Simulation summary

DFT-r2SCAN run on Zr₁₅HgBi₁₆O₅₆ (P1) finished: ΔH_f = -2.46 eV/atom
HSE06+D3 run on AlLiTe₂ (I4̄2d) finished: ΔH_f = -0.80 eV/atom